compound  space group  system  theory  computed energy gap [eV]
NaBiSSe  R3m  (11-20) surface plane, 4.1 Å film  DFT-PBE  2.12